LDA run on orthorhombic Cs2Pd2PtS4 in Fmmm (remark: doubtful: it includes the strain energy of another functional's geometry) finished: energy relative to the composition-weighted average of Cs2Pt3S4 and Cs2Pd3S4 in their Fmmm forms = -2.579 meV per atom